When cubic CoAl7 [Fm-3m, no. 225] is calculated with DFT (LDA), the electronic density of states near the Fermi level (within about 0.2 eV) is 0.516 states/eV per atom.
We ran MACE-MPA-0 (machine-learned potential) on Mg2Y3Li [P4/mmm] and found that its elastic constant C44 is 32.67 GPa, its Poisson's ratio from the Hill-averaged bulk and shear moduli is 0.231, its polycrystalline longitudinal elastic wave velocity vl is 4.584 km/s, its polycrystalline shear wave velocity is 2.710 km/s and its θD from elastic constants is 297.9 K.
When TiRhCu [I4mm] is calculated with MACE-MPA-0 (machine-learned potential), the minimum optical phonon frequency ω_min at the Γ point (imaginary modes negative) is 146.5 cm^-1.
We ran optB88-vdW on SrIr3B2 [P6/mmm] and found that its electronic density of states near the Fermi level (within about 0.2 eV) is 0.175 states/eV per atom.
When cubic Na2LiRhH6 [Fm-3m, no. 225] is calculated with DFT-PBEsol, the Hill-averaged shear modulus GH is 33.82 GPa, the polycrystalline Young's modulus (Hill) is 80.17 GPa, the elastic constant C11 is 81.94 GPa, the elastic constant C12 is 22.74 GPa, the elastic constant C44 is 36.96 GPa and the Poisson's ratio from the Hill-averaged bulk and shear moduli is 0.185.
When orthorhombic ZrSi2CGe2 [Imm2, no. 44] is calculated with DFT-PBEsol, the minimum optical phonon frequency ω_min at the Γ point (imaginary modes negative) is 41.11 cm^-1.
We ran DFT-PBEsol on TaW2Ga [P4/mmm] (remark: without LO-TO splitting) and found that its highest optical phonon frequency at Γ is 232 cm^-1.
When GaBrI2 [C2/m] (at 3 GPa) is calculated with PET-OMAD-S+D3(BJ) (machine-learned potential), the minimum optical phonon frequency ω_min at the Γ point (imaginary modes negative) is 17.49 cm^-1.
When LaYIr4 [F-43m] is calculated with SevenNet-0 (machine-learned potential), the Hill-averaged shear modulus GH is 33.74 GPa, the polycrystalline Young's modulus (Hill) is 95.24 GPa, the elastic constant C11 is 208.5 GPa, the elastic constant C12 is 164.6 GPa, the elastic constant C44 is 44.98 GPa and the Poisson's ratio from the Hill-averaged bulk and shear moduli is 0.411.
When trigonal Mg2Zn4Se5Te [P3m1, no. 156] is calculated with DFT-PBEsol, the minimum optical phonon frequency ω_min at the Γ point (imaginary modes negative) is 22.87 cm^-1.
When orthorhombic Y2Ni8SnGe [Immm, no. 71] is calculated with DFT-HSE06, the calculated band gap is 0.00 eV.
When rhombohedral BeZnTe2 [R3m, no. 160] (+2.4% isotropic strain within the (0001) plane) is calculated with MACE-MPA-0 (machine-learned potential), the energy difference ΔE with respect to the unstrained lattice is 10.80 meV/atom and the ⟨σ∥⟩ (tension positive) is 2.646 GPa.